Computed values

Formula & Case & Method & Remark & Result \\
\hline
Cl-terminated α-cristobalite SiO₂(101) (4.9 Cl nm⁻²) & etch step (*O)2SiCl2 + HCl(g) → (*O)SiCl3 + *OH (HCl breaking the Si-O back bond; once the site has reacted with 1 HCl), supercell cross-section 1.63 nm² & r2SCAN+rVV10 & - & theoretical E_gap (thin slab, incl. surface states, before reaction) 6.44 eV; theoretical E_g of the thin slab at the TS, surface states included 5.40 eV; theoretical post-reaction thin-slab bandgap (products adsorbed, surface states included) 6.26 eV \\
β-phase Si₃N₄ (0001) surface functionalized with NH₂ at 6.0 groups/nm² and NH at 6.0 groups/nm² & etch step (*N)2SiF2 + HCl(g) + H2O(g) → (*N)SiClF2 + *NH + H2O(g) (HCl breaking the Si-N back bond, with H2O as the proton's relay; once the site has reacted with 1 HF; the site also has a dative bond to *NH2), supercell cross-section 1.50 nm² & HSE06-D3(BJ)//r2SCAN+rVV10 & - & theoretical E_gap (thin slab, incl. surface states, before reaction) 4.39 eV; highest occupied level of the slab relative to the vacuum level before reaction -5.19 eV; slab LUMO energy vs. vacuum before the reaction step -0.80 eV; theoretical gap between the highest occupied and lowest unoccupied levels of the thin slab, surface states included, after the step and loss of any gaseous product 4.78 eV; highest occupied eigenvalue of the reacted slab, referenced to the vacuum level, with no gas-phase products present -5.81 eV; vacuum-referenced energy of the slab's lowest unoccupied state after reaction and desorption of any volatile product -1.02 eV \\
Si₀.₅Ge₀.₅(100)-(2×1):H (one H per dimer atom) & etch step (*Ge)(*Si)(*SiH)Ge(OH) + H2O(g) + H2O(g) → (*Ge)(*SiH)Ge(OH)2 + *SiH + H2O(g) (H2O breaking the Ge-Si back bond, with a second H2O as the proton's relay), at the Ge initially bonded to O (1.81 Å), Si (2.40 Å), Si (2.48 Å) and Ge (2.45 Å), breaking its 2.40 Å bond, 1.22 nm² cell & HSE06-D3(BJ)//r2SCAN+rVV10 & its k-points omit Γ, so the gap may be too wide; one random arrangement of the alloy & theoretical E_gap (thin slab, incl. surface states, before reaction) 2.04 eV; highest occupied level of the slab relative to the vacuum level before reaction -5.27 eV; slab LUMO energy vs. vacuum before the reaction step -3.23 eV; theoretical E_g of the thin slab at the TS, surface states included 1.91 eV; theoretical gap between the highest occupied and lowest unoccupied levels of the thin slab, surface states included, after the step and loss of any gaseous product 2.15 eV; highest occupied eigenvalue of the reacted slab, referenced to the vacuum level, with no gas-phase products present -5.40 eV \\
adsorbate-free In₀.₅Ga₀.₅As(110) & etch step *AsH + HCl(g) → Cl (on 1 In) + *AsH-H (HCl splitting its H-Cl bond; once the site has reacted with 1 HCl), supercell cross-section 1.46 nm² & HSE06-D3(BJ)//r2SCAN+rVV10 & its k-points omit Γ, so the gap may be too wide; the alloy is an ordered stand-in & theoretical E_gap (thin slab, incl. surface states, before reaction) 2.02 eV; highest occupied level of the slab relative to the vacuum level before reaction -5.85 eV; slab LUMO energy vs. vacuum before the reaction step -3.83 eV; theoretical E_g of the thin slab at the TS, surface states included 2.01 eV; theoretical post-reaction thin-slab bandgap (products adsorbed, surface states included) 1.97 eV \\
Si(110), with one H on each top Si atom & etch step (*Si)(*SiH)Si(OH)2 + H2O2(g) → (*Si)Si(OH)3 + *SiH(OH) (H2O2 breaking the Si-Si chain bond; once the site has reacted with 1 H2O), 1.25 nm² cell & HSE06-D3(BJ)//r2SCAN+rVV10 & its k-points omit Γ, so the gap may be too wide & theoretical E_gap (thin slab, incl. surface states, before reaction) 2.48 eV; highest occupied level of the slab relative to the vacuum level before reaction -5.43 eV; slab LUMO energy vs. vacuum before the reaction step -2.95 eV; theoretical gap between the highest occupied and lowest unoccupied levels of the thin slab, surface states included, after the step and loss of any gaseous product 2.50 eV; highest occupied eigenvalue of the reacted slab, referenced to the vacuum level, with no gas-phase products present -5.43 eV; vacuum-referenced energy of the slab's lowest unoccupied state after reaction and desorption of any volatile product -2.93 eV \\
otherwise clean GaP(001)-2×4 with mixed dimers & reaction H2(g) + Cl* → H* + HCl(g) (exchange with a surface group; the molecule's H atom bonds to the surface group's Cl atom, and the rest of the molecule stays on the surface) at a surface Ga atom, a neighbouring P bears H, 2.36 nm² cell & r2SCAN+rVV10 & its k-points omit Γ, so the gap may be too wide & theoretical energy gap of the unreacted thin slab including surface states 1.48 eV; theoretical E_gap (thin slab, incl. surface states, after reaction, any gas product removed) 1.47 eV \\
a-InGaZnO₄ surface with an areal OH density of 6.9 × 10¹⁴ cm⁻² & reaction O-H* + ZnMe2 → O-ZnMe* + CH4 (first ligand exchange), slab area 1.16 nm² per cell & r2SCAN+rVV10 & one patch of a glass that a learned potential made & theoretical energy gap of the unreacted thin slab including surface states 1.87 eV; theoretical thin-slab E_g at the TS including surface states 1.85 eV; theoretical E_gap (thin slab, incl. surface states, after reaction, any gas product removed) 1.82 eV \\
Ge(110), with one H on each top Ge atom & etch step (*Ge)(*GeH)GeF2 + H2O(g) → (*GeH)GeF2(OH) + *GeH (H2O breaking the Ge-Ge back bond; once the site has reacted with 1 HF), 1.36 nm² cell & r2SCAN+rVV10 & its k-points omit Γ, so the gap may be too wide & theoretical E_gap (thin slab, incl. surface states, before reaction) 2.05 eV; theoretical post-reaction thin-slab bandgap (products adsorbed, surface states included) 2.09 eV \\
amorphous Si₂N₂O terminated with 1.7 NH₂, 3.4 OH and 3.4 NH groups per nm² & etch step (*N)(*O)2Si(NH2) + HF(g) → (*N)(*O)SiF(NH2) + *OH (HF breaking the Si-O back bond, with a neighbouring group of the surface as the proton's relay), Si site with initial bond lengths Si-O 1.63, 1.64 Å and Si-N 1.71, 1.72 Å, breaking the 1.63 Å bond, 1.18 nm² cell & HSE06-D3(BJ)//r2SCAN+rVV10 & its edge-sharing tetrahedra may be unusually reactive; one patch of a glass that a learned potential made; one site of one small amorphous model; the surface is metastable, as it has a lower form & theoretical post-reaction thin-slab bandgap (products adsorbed, surface states included) 5.14 eV \\
GaN(101̄0) with each surface Ga terminated by one F and each surface N by one H & etch step *NH + HF(g) → F (on 1 Ga) + *NH-H (HF splitting its H-F bond), supercell cross-section 0.99 nm² & HSE06-D3(BJ)//r2SCAN+rVV10 & the product has a lower form & theoretical post-reaction thin-slab bandgap (products adsorbed, surface states included) 3.86 eV \\
4H-SiC(0001̄) with a single hydrogen atom chemisorbed on each first-layer C atom & etch step F2(g) → F (on a further H) + F (on the site's neighbour Si), with the surface's C-Si and C-H parted, which frees HF (the first reaction of F2 near the C-Si back bond of (*Si)3CH), supercell cross-section 0.98 nm² & HSE06-D3(BJ)//r2SCAN+rVV10 & on the hexagonally stacked one of this polytype's two terraces & theoretical E_gap (thin slab, incl. surface states, before reaction) 3.52 eV; highest occupied level of the slab relative to the vacuum level before reaction -4.48 eV; slab LUMO energy vs. vacuum before the reaction step -0.96 eV \\